formula & system & method & remark & strain energy E_strain relative to the zero-stress cell [meV per formula unit] & ½(σ11 + σ22) in the film plane (positive when tensile) [GPa] \\
\hline
Ruddlesden-Popper-type Ca4Hf3O10 & epitaxial (001) film, 0% in-plane biaxial strain, P21/c symmetry & DFT (PBEsol) & not checked against measurements; the Ruddlesden-Popper cell can't hold tilts that may lower it & 44.7 & -0.1 \\
TiO2 in the rutile structure with Y on 2 of the Ti sites and 1 O site left vacant in 8 formula units & lowest-energy configuration found, (110) film coherently strained to IrO2, space group P1 & DFT-LDA & not checked against measurements; the rutile cell may be better seen as another phase, as it has trigonal-prismatic sites; the rutile cell is partly reconstructed; for one orientation of the dopants & 44.2 & -1.1 \\